According to HSE06 ΔSCF on r2SCAN+rVV10 geometries, an O atom (in H2O2Zr; bonded to H and Zr) of the adsorbed product of the step O-H* + O-Zr(OH)3* → (O)2Zr(OH)2* + H2O (earlier: ZrCl4 binds at O-H and loses Cl as HCl, then H2O replaces the grafted group's Cl with OH, releasing HCl (three times)) on hydroxylated (-111) surface of monoclinic HfO2 with 2.3 terminal and 2.3 bridging OH groups per nm² (surface concentration Γ = 0.76 nm⁻²) (remark: not checked against measurements; the product may have lower forms) has an O 1s binding energy shift relative to O bonded to 2 H in gas-phase H2O of -2.86 eV.
At the r2SCAN+rVV10 level, the etch reaction InF3(s) + CF3COOH(g) → InF2(CF3COO)(g) + HF(g) of bulk InF3 (R-3c) shows an overall energy of reaction per atom etched of 3.12 eV.
According to PBEsol, an ordered alloy with Cu on 1 of 16 Mo sites in Mo (Im-3m) (neutral Mo15Cu cell of symmetry Pm-3m, in tension along [100], other stresses relaxed) (remark: not checked against measurements; earlier instabilities weren't tested) has an ideal tensile strength (ITS, first local maximum in true stress) of 23.9 GPa, an engineering strain corresponding to the ideal tensile strength of 11.9 % and a solute-induced relative change in the host's ideal strength in tension of -20.8 %.
According to r2SCAN+rVV10, the reaction Al(CH3)3(g) → Al(CH3)2* + CH3* (dissociative adsorption; Al(CH3)2 goes to the In rest atom and CH3 to the In adatom) at an adatom and the nearest rest atom (bare In and bare In) on clean InN(0001)-2×2 with In adatoms (1.30 nm² cell) has a Al-In distance in the product between the atoms that were meant to bond of 2.84 Å and an interatomic distance of the newly created C-In bond in the reaction product of 2.17 angstrom.
At the r2SCAN level, Y migration by the vacancy mechanism in HfB2 (P6/mmm) (on Hf's site, paired with a vacancy of Hf) (remark: not checked against measurements; may not be converged with the cell's size) shows a solute–vacancy binding energy (positive = attractive) of -0.18 eV.
According to HSE06+D3(BJ)//r2SCAN+rVV10, Co_4/SiO2(101) (α-cristobalite, 4.9 NH2 nm⁻²) (lowest-energy structure found, unreacted with the surface) (remark: the same calculation in r2SCAN+rVV10 missed its lab check; may include a change of the surface itself; rests on an intact structure that is metastable against reacting with the surface; the surface is metastable, as it has a lower form) has an energy gain per atom on clustering of isolated adatoms (positive if clustering is favorable) of 0.76 eV, an average binding energy per atom of the supported cluster, free-atom reference (positive = bound) of 1.67 eV and a dissociation energy into adsorbed 2-atom and 2-atom clusters of 1.12 eV.
At the DD-r2SCAN level, the Ag(Zn)-V(Zn) associate in zinc-blende ZnS (most stable configuration of each charge state) (remark: the pair may not be bound; not checked against measurements) shows a lowest of the three principal elastic dipole components, charge -3, Fermi level pinned to the VBM (positive = lattice dilation) of -0.1 eV, an intermediate principal double-force moment of the defect (elastic dipole, positive = expansive), charge -3, Fermi level at the top of the valence band of 0.3 eV and a largest eigenvalue of the defect force-dipole tensor at charge -3, with the Fermi level at the valence band edge (positive when the defect expands the lattice) of 0.9 eV.
According to optB88-vdW//rev-vdW-DF2, the decomposition of adsorbed TiBr4 to adsorbed TiBr3 and adsorbed Br on silicon-terminated C54 TiSi2(111) with 17.6 preadsorbed hydrogen atoms per square nanometer (periodic surface cell of 1.36 square nanometres) (remark: the same calculation in rev-vdW-DF2 missed its lab check on clean surfaces' barriers; the surface itself rearranges; an adsorbed state may be short-lived; the layer has a lower arrangement that the search missed; the search may have missed a lower arrangement of the layer; may include a further rebuilding of the surface) has a transition-state energy relative to the adsorbed reactant of 0.86 eV.
According to PBEsol (partly with r2SCAN force constants) + T-matrix and Boltzmann transport, the point defect Pb(In) in ZB InAs (net charge +1 per defect, number density 1 x 10^20/cm^3, scattering by free charge carriers excluded) (remark: the same calculation in r2SCAN missed its lab check on dopants that give free carriers; the host's gap nearly or wholly closes in this functional) has an average defect scattering rate of 0.5 THz phonons from mass contrast alone of 0.059 ns⁻¹, an average defect scattering rate of 1 THz phonons from mass contrast alone of 4.2 ns⁻¹, an average defect scattering rate of 1.5 THz phonons from mass contrast alone of 16 ns⁻¹ and an average defect scattering rate of 2 THz phonons from mass contrast alone of 11 ns⁻¹.
At the TASK on r2SCAN geometries level, ZnO (P63mc) with As on 6.25% of the Zn sites (2.6×10²¹ cm⁻³) (periodic array of neutral dopants, at the undoped r2SCAN lattice, site symmetry m, no spin-orbit coupling) (remark: not checked against measurements) shows an EF − EC (rigid-band approximation, undoped host at the same electron concentration) of 1.711 eV and a Fermi-level DOS of the undoped crystal in the rigid-band approximation (RBA) at the same electron density n of 3.2e+21 per eV per cm³.
At the r2SCAN level, an O atom (bonded to 2 Ga and 1 Zn; 3.16 Å from the defect) at interstitial H (charge -1; as H on metal; nearest metals Ga at 1.6 Å, Ga at 2.5 Å, Ga at 2.9 Å, Ga at 3.0 Å and Ga at 3.2 Å) in gallium zinc oxide (amorphous, 2 Ga per 1 Zn) (remark: such values missed their lab check; a learned potential made the glass; usually not the lowest form at this charge) shows a ¹⁷O quadrupole coupling constant (C_Q) of 6.66 MHz and a quadrupolar asymmetry parameter ηQ of 0.41.
At the HISS level, the point defect O(As) in zinc-blende GaAs (spin state with total moment 1 μB for defect charge 0 and 0 μB for defect charge -1) (remark: one charge is never the lowest (negative U); such values missed their lab check) shows a reorganization energy in charge state -1, from the optimized geometry of charge state 0 of 0.59 eV.
According to optB88-vdW//rev-vdW-DF2, Ti(CH2)Cl3 adsorbed on Si/Ti-terminated Ti5Si3(0001) (remark: the same calculation in rev-vdW-DF2 missed its lab check; the program warned about an electronic state) has a formation energy taking Ti(s), CH4(g), HCl(g) and H2(g) as the reference states of -5.90 eV.
According to r2SCAN, a free-standing 2.27 nm thick (110) film of MoSi2 (I4/mmm) (10 atomic layers) (remark: this method missed its lab check on elements' work functions) has a WF of 4.05 eV.
At the r2SCAN level, a Ga atom (bonded to 5 O; to 4 O without the defect; 3.88 Å from the defect) at interstitial H (charge -1; as H on metal; nearest metals Ga at 1.5 Å, Zn at 2.1 Å, Ga at 2.7 Å, Zn at 2.9 Å and Ga at 3.1 Å) in gallium zinc oxide (amorphous, 1 Ga per 1 Zn) (remark: not checked against measurements; a learned potential made the glass; usually not the lowest form at this charge; includes a lasting rearrangement of the glass; without the cell's charged background, about 0.2 eV higher per unit of positive charge; with the core hole its sign may differ) shows an initial-state Ga 1s core-level binding energy shift relative to the Ga average in the defect-free film of 0.12 eV and an initial-state Ga 1s core-level shift (CLS) from the same atom's binding energy in the pristine structure of 0.12 eV.
According to r2SCAN ΔSCF on r2SCAN+rVV10 geometries, a Mo atom (bonded to 2 O and 2 Cl, and to Ge of the surface) of intact adsorbed MoO2Cl2 on bare Si0.5Ge0.5(100) slab with surface dimers buckled in a p(2 × 2) pattern (surface concentration Γ = 0.82 nm⁻²) (remark: not checked against measurements; one random arrangement of the alloy; at best metastable, as a reacted form is lower; less sure, as electrons probably drifted into a level that the hole pulls down; less sure for a transition metal in a compound) has a chemical shift of the molybdenum 3d5/2 binding energy relative to Mo with 2 O and 2 Cl neighbours in MoO2Cl2 vapour of -4.16 eV and a final-state contribution to the Mo 3d5/2 core-level shift relative to Mo bonded to 2 O and 2 Cl in gas-phase MoO2Cl2 of -3.74 eV.